DFT results

Calculations on amorphous La0.39Hf0.33Zr0.28O1.805 with r2SCAN+rVV10 (remark: a learned potential made the glass) yield a density ρ of 7.09 g/cc. With r2SCAN+rVV10, we obtain for amorphous As23Se77 (remark: a learned potential made the glass; this method failed its lab check; its conductivities tend to be low) a vibrational thermal conductivity at 600 K in the Allen–Feldman model of 0.140 W/m·K. With r2SCAN+rVV10, we obtain for amorphous B-Si-H-C (25 at.% Si, 9 at.% H and 8 at.% C, balance B, ρ = 1.872 g/cm³) (remark: a learned potential made the glass) a pressure P of -4.3 GPa. Calculations on Ga at the La position (GaLa) in amorphous La–O (40 at.% La and 60 at.% O) with HSE06 (remark: this method failed its lab check; a learned potential made the glass; the carrier often lies away from the defect) yield a standard deviation of the (+1/0) charge transition level above the VBM across sites of 0.30 eV. With HSE06, we obtain for an interstitial N atom (N_{i}) in amorphous Ga–O (40 at.% Ga and 60 at.% O) (averaged over sites, E_F = E_VBM, relative to N2 molecules) (remark: this method failed its lab check; a learned potential made the glass) a defect formation energy E_f in the +1 charge state of 1.54 eV, a defect formation energy E_f in the 0 charge state of 3.80 eV, a defect formation energy E_f in the -1 charge state of 6.59 eV, a defect formation energy E_f in the -2 charge state of 9.77 eV and a defect formation energy E_f in the -3 charge state of 12.39 eV. Calculations on amorphous Ti0.91Si0.09O2 with r2SCAN+rVV10 (remark: a learned potential made the glass) yield a density ρ of 3.77 g/cc. With r2SCAN, we obtain for Ta on In's site in amorphous InGaZnO4 (mean over sites, Fermi level at the valence band's top, against bcc Ta and tetragonal In) (remark: the same calculation in HSE06 failed its lab check; a learned potential made the glass; only 1 of 6 sites gave a value) a defect formation energy E_f in the +1 charge state of -4.51 eV. With r2SCAN+rVV10, we obtain for amorphous Ti0.49Ta0.31Al0.2O2.055 (remark: a learned potential made the glass) an optical dielectric constant of 4.55 and a static dielectric constant ε_0 of 21.5. With r2SCAN+rVV10, we obtain for amorphous Al80Ca20 oxynitride with 5% N (remark: a learned potential made the glass; this method failed its lab check; its conductivities tend to be low) a diffuson thermal conductivity (Allen-Feldman) at 300 K of 1.26 W/m·K and a thermal diffusivity at 300 K of 0.543 mm²/s. Calculations on amorphous Si80Sr12Ca8 oxide with r2SCAN+rVV10 (remark: a learned potential made the glass) yield an optical dielectric constant of 2.35 and a static dielectric constant ε_0 of 5.71. With r2SCAN+rVV10, we obtain for amorphous Ge0.17Sb0.18Te0.65 (remark: a learned potential made the glass; this method failed its lab check; its conductivities tend to be low) a diffuson thermal conductivity (Allen-Feldman) at 300 K of 0.155 W/m·K and a thermal diffusivity at 300 K of 0.132 mm²/s. Calculations on amorphous Ge49In20Se31 with r2SCAN+rVV10 (remark: a learned potential made the glass) yield a phonon heat capacity C_v(100 K) in the harmonic approximation of 0.211 J g⁻¹ K⁻¹, a phonon heat capacity C_v(150 K) in the harmonic approximation of 0.252 J g⁻¹ K⁻¹, a phonon heat capacity C_v(200 K) in the harmonic approximation of 0.271 J g⁻¹ K⁻¹, a phonon heat capacity C_v(250 K) in the harmonic approximation of 0.281 J g⁻¹ K⁻¹, a phonon heat capacity C_v(300 K) in the harmonic approximation of 0.286 J g⁻¹ K⁻¹ and a phonon heat capacity C_v(400 K) in the harmonic approximation of 0.292 J g⁻¹ K⁻¹. Calculations on amorphous aluminum scandium oxynitride (Sc/(Al+Sc) = 0.2, N/(N+O) = 0.35) with r2SCAN+rVV10 (remark: a learned potential made the glass) yield a Cahill-Pohl minimum thermal conductivity at 300 K of 1.4 W/m·K, a Cahill–Pohl κ_min in the high-temperature limit of 1.9 W/m·K, a longitudinal elastic wave speed of 8.39 km s⁻¹ and a transverse speed of sound of 4.56 km s⁻¹. Calculations on amorphous W–B–N (60 at.% W, 20 at.% B and 20 at.% N) with r2SCAN (remark: a learned potential made the glass) yield a ρ_KG(300 K) of 200 μΩ cm. With r2SCAN+rVV10, we obtain for amorphous Sn63Zn37 oxide (remark: a learned potential made the glass) a mean Z*_O of -2.06 e, a mean Z*_Sn of 4.04 e and a mean Z*_Zn of 2.23 e. With r2SCAN+rVV10, we obtain for amorphous Si-N-H (47 at.% N and 5 at.% H, balance Si, ρ = 2.860 g/cm³) (remark: a learned potential made the glass) a phonon heat capacity C_v(100 K) in the harmonic approximation of 0.176 J g⁻¹ K⁻¹, a phonon heat capacity C_v(150 K) in the harmonic approximation of 0.335 J g⁻¹ K⁻¹, a phonon heat capacity C_v(200 K) in the harmonic approximation of 0.481 J g⁻¹ K⁻¹, a phonon heat capacity C_v(250 K) in the harmonic approximation of 0.607 J g⁻¹ K⁻¹, a phonon heat capacity C_v(300 K) in the harmonic approximation of 0.712 J g⁻¹ K⁻¹ and a phonon heat capacity C_v(400 K) in the harmonic approximation of 0.866 J g⁻¹ K⁻¹.